DFT results

Compound; Symmetry; Case; Method; Remark; Result
interstitial O near the a-Al2O3/a-InGaZnO4 interface; -; site in a-InGaZnO4 at 2.3 Å from interface no. 1, bound to 2 O in the +2 state and to 2 Ga plus 1 Zn in the -2 state, Fermi energy at the a-InGaZnO4 valence band edge, vs. O2 molecules; r²SCAN; "one site in one model; not checked against measurements"; formation energy of the defect with charge q = +1 0.61 eV
wurtzite AlN; P63mc; interstitial H next to interstitial H, charge 0, C3v symmetry, local vibrational mode: the highest of 3, mainly a stretch of H-H; r²SCAN; -; "1D anharmonic fundamental frequency along this mode 4040 cm⁻¹; anharmonic v = 0 → 2 transition wavenumber 7834 cm⁻¹; ν_anh(0→1) with D replacing both H 2909 cm⁻¹; anharmonic H/D frequency ratio 1.389; relative frequency shift due to anharmonicity Δν_anh/ν_harm -5.8 %"
CH3C(O)CHC(CH2)O adsorbed on Rh(111) already carrying 2.5 I adatoms per square nanometre; -; 1.57 nm² of surface per periodic cell; RPBE//rev-vdW-DF2; the same calculation in rev-vdW-DF2 missed its lab check on clean surfaces; formation energy referenced to gas-phase CH4, H2O and H2 7.08 eV
zinc-blende InP; F-43m; Mn on In's site, charge -1, 5 unpaired electrons, no free-carrier scattering, 1e20 defects/cm³, 300 K, relaxation-time approximation; HSE06 (partly with r2SCAN force constants) + T-matrix and Boltzmann transport; "the same calculation in r2SCAN missed its lab check on dopants that give free carriers; the defect's scattering is probably a little low; leaves out scattering by the defect's spin or reorientation; the change in the bonds probably reaches beyond the atoms calculated"; "cut-off frequency below which phonon modes account for 50% of the lattice heat conduction 1.4 THz; phonon mean-free-path threshold below which 50% of heat conduction occurs 570 nm"
InGaZnO4 in a low-density amorphous state at 5.24 g/cm³; -; In atom (bonded to 6 O at 2.09 to 2.33 Å), defect-free, melt-quenched sample 5; LAK on r2SCAN geometries; "such values missed their lab check, which had only other elements; a learned potential made the glass"; C_Q(¹¹⁵In) -235 MHz
clean monoclinic ZrO2(-111) surface; -; "surface O atom (bonded to 2 Zr, and to Si of the adsorbate; 0.2 Å above the adsorbate-free surface's top heavy atom) beside the adsorbed product of the step SiMe3(NMe2) → SiMe3* + NMe2*, at a coverage of 0.75/nm²"; r2SCAN on r2SCAN+rVV10 geometries; the product may have lower forms; "ground-state Bader charge of O -1.51 e; O Bader charge (core-hole state, incl. hole charge) -0.90 e"
AlCl3 adsorbed on Cl-terminated Si(100)-(2×1) with one Cl per dimer atom; -; molecular adsorption, coverage 0.85 nm⁻²; ωB97M-V//r2SCAN+rVV10; not checked against measurements; adsorption energy E_ads, with ½ E(Al2Cl6) as the adsorbate reference 0.18 eV
gas-phase reaction Hf(CH3O)3Cp + C6H5OH → Hf(OC6H5)(CH3O)2Cp + CH3OH; -; "second reactant: a molecular model of a phenolic hydroxyl; surface modeled: an oxidised carbon mask, or a resist"; ωB97X-D3(BJ); -; "activation entropy at 298 K and 1 bar relative to the separated reactants on the singlet surface -208.2 J/(mol K); change in zero-point energy on going from the free reactants to the singlet transition state -4.4 kJ/mol"
Ta; Im-3m; vacant Ta lattice site at the 1/2⟨111⟩ pure screw dislocation, slip vector 1/2⟨111⟩, line sense along ⟨111⟩, one defect per 8.5 Å of dislocation length; RPBE on PBEsol geometries; the same calculation in r2SCAN missed its lab check; dislocation binding energy Eb (Eb > 0 means attraction) 0.50 eV
substrate-free HfO2 film 6 cation layers thick, cut parallel to the (010) plane of the monoclinic P21/c crystal; -; NH substituted for O on both faces, 2 per face per 26 Å² cell; r2SCAN on r2SCAN+rVV10 geometries; not checked against measurements; "surface energy γ (mean of both faces, relative to the crystal and free NH3 and H2O at 0 K) 2.88 J m⁻²; energy with respect to the bulk monoclinic (P21/c) phase and isolated NH3 and H2O molecules at 0 K 788.7 meV per cation; surface functionalization energy per O replaced by NH (from the bare film, reactant NH3, byproduct H2O, negative if downhill) 1.080 eV"
gaseous Ir(CO)3⁻; -; singlet, anion of: tricarbonyliridium; ωB97X-D3(BJ); -; "Ir–C interatomic distance (central atom to ligand) 1.888 Å; ∠C–Ir–C 120 degrees"
amorphous In-Ga-Zn oxide (In:Ga:Zn = 2:1:1); -; "O atom (bonded to 2 In and 1 Ga; 2.60 Å from the defect) at an O vacancy holding one H (charge -1; as H on metal; the missing O was bonded to 1 In, 1 Ga and 2 Zn; nearest metals In at 1.8 Å, Zn at 2.0 Å, Zn at 2.3 Å, Ga at 2.7 Å and Ga at 3.5 Å)"; r²SCAN; "such values missed their lab check; a learned potential made the glass; it may ionize in a larger cell; metals trap two of the electrons, and in HSE06 such forms are almost never as stable as charge +1; the sign means little, as η is near 1"; "electric quadrupole coupling constant C_Q of the O-17 nucleus -3.49 MHz; EFG asymmetry parameter η 0.91"
rutile SnO2; P42/mnm; N on O's site next to N on O's site, in its lowest form at each charge; DD-r2SCAN; not checked against measurements; "V_rel (q = +2, EF = VBM) 5.6 Å³; Ω_rel for q = +2 with EF at the conduction-band minimum 22.8 Å³"
MoCl3; C2/c; -; rev-vdW-DF2; open d shells are described poorly without a U; "d_min(Cl-Cl) 3.216 Å; closest Cl-Mo contact 2.360 Å; d_min(Mo-Mo) 2.646 Å"
atomic O adsorbed on Ru(0001) precovered with 1.3 chd per nm²; -; 1.59 nm² cell, chd: 1,3-cyclohexadiene; RPBE//rev-vdW-DF2; "the same calculation in rev-vdW-DF2 missed its lab check on clean surfaces; the search may have missed a lower arrangement of the layer"; formation energy w.r.t. H2O(g) + H2(g) -0.19 eV
wurtzite AlN with Ca on 8.33% of the cation sites and Ti on 8.33% of the cation sites; -; stress-free, one quasi-random Al40Ca4Ti4N48 cell, lowest unconstrained path found for polarization reversal in 48 formula units; LDA; not checked against measurements; energy barrier to polarisation reversal, ΔEb 82.9 meV per formula unit
aqueous reaction with reactants CH3C(O)OOH and SiHF(OH)2 and products CH3COOH and SiF(OH)3; -; undissociated species, c = 1 mol/L, pure H2O as implicit solvent only; PBE0-D3(BJ)/SMD//B3LYP-D4; checked against only a few measurements; reaction free energy at 25 °C -439.7 kJ/mol
gaseous As(CF3); -; name: (trifluoromethyl)arsenic; binary-encounter-Bethe (BEB) theory on Hartree-Fock orbitals with an ωB97M-V threshold; not checked against measurements; "maximum total EI cross section 7.52 Å²; peak position of the electron-impact ionization cross section 92 eV"
removal of one neutral fluorine atom from gaseous BrF4⁻ to leave BrF3⁻; -; -; ωB97M-V//ωB97X-D3(BJ); not checked against measurements; dissociation energy at 0 K 3.06 eV
initially clean beta-Si3N4(10-10) after adsorption of 6.8 × 10¹⁴ HF molecules/cm²; -; reaction HF(g) → HF(surface, split or whole), simulation cell with a 1.32 nm² cross-section parallel to the surface; RPBE//r2SCAN+rVV10; "not checked against measurements; a rebuilt layer, which a real surface needn't reach"; "mean reaction energy between zero coverage and this coverage -2.87 eV; average reaction energy from 4.5 per nm² to this coverage -0.51 eV"
a-In–Ga–Zn–O with cation ratio In:Ga:Zn = 1:1:2; -; "Zn atom (bonded to 4 O; 3.20 Å from the defect) at interstitial H (charge -1; as H on metal; nearest metals Zn at 1.8 Å, In at 1.9 Å, Zn at 2.9 Å, Ga at 3.0 Å and Zn at 3.2 Å)"; r²SCAN; "not checked against measurements; a learned potential made the glass; usually not the lowest form at this charge; without the cell's charged background, about 0.2 eV higher per unit of positive charge; with the core hole its sign may differ"; "Zn 1s XPS binding energy shift (initial-state approximation) referenced to the mean of all Zn sites in the defect-free film 0.26 eV; Zn 1s binding energy shift without final-state effects, relative to the same atom in the absence of the defect 0.01 eV"
the aqueous equilibrium [In(NO3)(H2O)5]²⁺ ⇌ [In(NO3)(OH)(H2O)4]⁺ + H⁺; -; ligand, in any protonation state: nitrate; PBE0-D3(BJ)/SMD//B3LYP-D4 with 12 explicit outer waters; "the same calculation in ωB97M-V/SMD missed its lab check; the method's mean absolute error on like measurements is 2.2 log units"; pK_a at 25 °C 0.3
MnP-type PdSn; -; relaxed using the r2SCAN functional, b the shortest axis and c the longest; r2SCAN + spin-orbit coupling + Boltzmann transport with a constant mean free path; not checked against measurements; "orbital MR (B ⊥ I, Bλ = 100 T nm, three-axis average) 1.8 %; orbital MR (B ⊥ I, Bλ = 1000 T nm, three-axis average) 40 %; relative resistivity change from orbital motion in a longitudinal magnetic field, averaged over three axes at Bℓ = 100 T nm 0.46 %; relative resistivity change from orbital motion in a longitudinal magnetic field, averaged over three axes at Bℓ = 1000 T nm 9.3 %"
(10-11) twin boundary in corundum Al2O3; -; -; r²SCAN; a lower structure may exist; "r_min(Al–Al) 2.57 Å; Al-O distance of closest approach 1.67 Å; r_min(O–O) 2.36 Å"
GaN (wurtzite), Mg content 8.33% and Ti content 8.33% of cation sites; -; zero external stress, single Ga40Mg4Ti4N48 SQS cell, lowest-lying free (unconstrained) switching path found, 48-f.u. cell; HSE06 on r2SCAN+rVV10 geometries; not checked against measurements; energy barrier to polarisation reversal, ΔEb 93.8 meV per formula unit
bare W(100) slab; -; one impact of a neutral 8 eV He atom, θ = 0° from the surface normal, impact parameter b = 0.90 Å (W, top layer) and 1.31 Å (W, depth 1.5 Å), T_slab = 0 K, depth = 0 at the topmost host atom, negative above; r2SCAN molecular dynamics; one trajectory, not a mean; "depth of the incident particle at 0.7 fs -3.37 Å; depth of the incident particle at 4 fs -2.72 Å; depth of the incident particle at 7.3 fs -2.07 Å; depth of the incident particle at 10.8 fs -1.42 Å; depth of the incident particle at 14.7 fs -0.88 Å; depth of the incident particle at 15.5 fs -0.84 Å"
bare molybdenum(110); -; "reaction Mo(CO)6 → Mo(CO)5* + CO* at a full inhibitor layer of ethanethiol (bound by EtSH → C2H5S* + ½ H2; 5.9 per nm²), less one molecule per cell,, cell footprint 1.54 nm²"; optB88-vdW//r2SCAN+rVV10; "not checked against measurements; the inhibitors move aside, over an unknown barrier"; adsorbed-product state energy with respect to the isolated reactants -1.15 eV
a shorted capacitor of wurtzite AlN (0001) between Si-ended NiSi2(111) electrodes; -; 8 cation planes thick, fluorite-type NiSi2 strained to fit the film, abrupt single-domain model, at the interface that the polarization points away from; r2SCAN+rVV10; "not checked against measurements; the electrode is strained by up to 5.8%; an electrode reconstructed"; "interplanar distance from the film's interfacial cation layer to the nearest electrode plane 2.39 Å; intralayer buckling of the electrode's 1st layer 0.02 Å; electrode Bader charge (half nearest the interface) 6.08 e/nm²; mean QTAIM charge of the outermost N atoms in the film -2.31 e; height of the film's outermost N atom relative to its last cation plane 0.65 Å"
hydroxylated (101) surface of α-cristobalite SiO2, 4.9 OH nm⁻², all single silanols; -; reaction O-H* + SiMe3(OMe) + H2O → O-SiMe3* + MeOH + H2O (first ligand exchange), cell cross-section 1.63 nm² parallel to the surface; r2SCAN+rVV10; this method missed its lab check on barriers; "activation barrier relative to the adsorbed state 1.45 eV; transition-state energy relative to the separated reactants -0.12 eV; reverse barrier from the adsorbed products 1.44 eV"
the Σ13 (31-40) twin boundary in WC-type TaN; -; -; PBEsol; "not checked against measurements; a lower structure may exist"; interfacial energy of the grain boundary 2.083 J m⁻²
clean MgO(100) surface; -; etch step CH3Cl(g) → CH3 (on 1 O) + Cl (on 1 Mg) (CH3Cl breaking its C-Cl bond), computational cell spanning 1.41 nm² in the surface plane; r2SCAN+rVV10; -; Δμ⊥ per cell (initial surface → adsorbed products, outward positive) -0.77 e Å
wurtzite GaN with Zn on 16.7% of the cation sites and Sn on 16.7% of the cation sites; -; stress-free, one quasi-random Ga32Zn8Sn8N48 cell; r2SCAN+rVV10; not checked against measurements; "a 3.243 Å; c-axis lattice constant 5.270 Å"